Simulation summary

## gray Se
HSE06@PBE results
calculated band gap: 1.52 eV
expt.: band gap = 1.86 eV